DFT results

Compound & Case & Functional & Peak pull-back force F_max(Co) [eV/Å] & Height of the Co atom above its initial position when the force peaks [angstrom] & Polar ejection angle θ as the Co clears the surface [°] & in-plane kinetic energy of Co on leaving the surface [eV] & Kinetic energy Ek of the slab as the cobalt atom comes free of the surface [eV] & Largest displacement of any substrate atom when the cobalt atom breaks free of the surface [angstrom] \\
\hline
uncovered Co(0001) substrate & recoil ejection of Co from the surface, 6.708 eV of kinetic energy imparted along the outward normal to the outermost Co, bound to the surface by 9 Co–Co bonds, 0.63 nm² supercell at 0 K, one MD run & r2SCAN molecular dynamics & 2.13 & 1.66 & 2 & 0.00 & 0.20 & 0.21 \\